According to rMS-RPBEl, Vac(Ni)^{0} in tetragonal SrPdNiSb2 in P4/nmm, no. 129 (30-atom cell, μi = μi(pure element)) (remark: doubtful: it includes the strain energy of another functional's geometry) has a defect formation energy of 0.30 eV.

According to optB86b-vdW, Hf(Pt)^{0} in orthorhombic MgHfPt2Sb2 in Fdd2, no. 43 (24-atom cell, μi = μi(pure element)) (remark: doubtful: it includes the strain energy of another functional's geometry) has a defect formation energy of 4.40 eV.

At the rev-vdW-DF2 level, Vac(S)^{0} (next to 1 Nb and 2 Sn) in monoclinic SnHfNb2S8 in P2/m, no. 10 (24-atom cell, μi = μi(pure element)) (remark: doubtful: it includes the strain energy of another functional's geometry) shows a defect formation energy of 0.85 eV.

At the r²SCAN+SOC level, Vac(Si)^{0} (site 2 of 6) in monoclinic ordered Ge0.5Si3Sn0.5C3 in Cm, no. 8 (28-atom cell, μi = μi(pure element)) (remark: doubtful: it includes the strain energy of another functional's geometry) shows a defect formation energy of 0.75 eV.

At the r²SCAN+rVV10 level, Vac(Se)^{0} (site 1 of 2) in monoclinic Hg3Zn3Se2Te4 in Cm, no. 8 (36-atom cell, μi = μi(pure element)) shows a defect formation energy of 1.83 eV.

According to PET-OMat-S (machine-learned potential), a neutral Ca-on-Si antisite (4-fold site) in Ca2Pt4CuSi3 in P-4m2 (30-atom cell, from the pure elements) has a defect formation energy of 0.80 eV.

According to PET-OMat-S (machine-learned potential), a neutral Pt-on-Ga antisite (site 2 of 3) in Ca2PtZn3Ga4 in P-4m2 (30-atom cell, from the pure elements) has a defect formation energy of -0.85 eV.

According to LDA, Vac(Ag)^{0} (next to 9 Ag and 3 Cu) in rhombohedral Ag3Cu2 in R-3m, no. 166 (Ag-rich case, periodic cell with 35 atoms) (remark: doubtful: it includes the strain energy of another functional's geometry) has a defect formation energy of 1.63 eV.

According to PET-MAD-S 1.6 (machine-learned potential), Vac(Ga)^{0} (site 1 of 2) in orthorhombic ordered Ga0.75Al0.25P0.5Sb0.5 in Cmm2, no. 35 (32-atom cell, μi = μi(pure element)) has a defect formation energy of 2.37 eV.

According to MACE-MPA-0 (machine-learned potential), Vac(Co)^{0} in trigonal NbCoP in P31m, no. 157 (27-atom cell, μi = μi(pure element)) has a defect formation energy of 1.32 eV.

At the r²SCAN level, Vac(Mo)^{0} in tetragonal MoFeIr6 in P4/mmm, no. 123 (32-atom cell, μi = μi(pure element)) (remark: not the ground state) shows a defect formation energy of 3.32 eV.

At the HSE06 level, Vac(Ir)^{0} (site 1 of 2) in tetragonal Ir3CuAl4 in P4/mmm, no. 123 (32-atom cell, μi = μi(pure element)) (remark: doubtful: it includes the strain energy of another functional's geometry) shows a defect formation energy of 2.20 eV.

According to r²SCAN, Vac(In)^{0} (site 2 of 2) in tetragonal ordered Zr3In0.75Ga0.25 in P4/mmm, no. 123 (32-atom cell, μi = μi(pure element)) has a defect formation energy of 3.94 eV.

According to r²SCAN, Vac(Ca)^{0} in rhombohedral Ca2Rh3P in R-3m, no. 166 (24-atom cell, μi = μi(pure element)) has a defect formation energy of 1.97 eV.

According to r²SCAN+rVV10, a neutral Ga vacancy in In2GaAlAs4 in P-4m2 (32-atom cell, from the pure elements) has a defect formation energy of 3.64 eV.

According to HSE06, H(i)^{0} in monoclinic In6N5As in Cm, no. 8 (36-atom cell, μi = μi(pure element)) (remark: doubtful: it includes the strain energy of another functional's geometry) has a defect formation energy of 0.15 eV.

At the r²SCAN+D3(BJ) level, a neutral Te-on-S antisite (site 2 of 5) in ZrMo3S5Te3 in P3m1 (36-atom cell, from the pure elements) shows a defect formation energy of 0.79 eV.

At the r²SCAN level, Nb(V)^{0} in tetragonal Nb2VAu2 in I4/mmm, no. 139 (25-atom cell, μi = μi(pure element)) shows a defect formation energy of -0.12 eV.

At the PET-OMAD-S (machine-learned potential) level, Vac(Zn)^{0} in monoclinic Ti2ZnO in P21/m, no. 11 (32-atom cell, μi = μi(pure element)) shows a defect formation energy of 1.78 eV.

According to LDA, Vac(Mn)^{0} in rhombohedral HgMnF6 in R-3, no. 148 (32-atom cell, μi = μi(pure element)) (remark: doubtful: it includes the strain energy of another functional's geometry) has a defect formation energy of 13.58 eV.

According to optB88-vdW, Vac(Au)^{0} in trigonal KTlAu2Te2 in P-3m1, no. 164 (24-atom cell, μi = μi(pure element)) (remark: doubtful: it includes the strain energy of another functional's geometry) has a defect formation energy of -0.23 eV.

At the r²SCAN level, a neutral Se-on-Sn antisite (site 2 of 2) in Pb4Sn2Se5Te in P3m1 (36-atom cell, from the pure elements) shows a defect formation energy of 1.55 eV.

At the GGA-PBEsol level, H(i)^{0} in monoclinic Co3Se4O10Cl2 in C2/m, no. 12 (38-atom cell, μi = μi(pure element)) shows a defect formation energy of 0.02 eV.

At the r²SCAN level, a neutral Mo vacancy (14-fold site) in Nb3WMo4 in P4/mmm (32-atom cell, from the pure elements) shows a defect formation energy of 3.82 eV.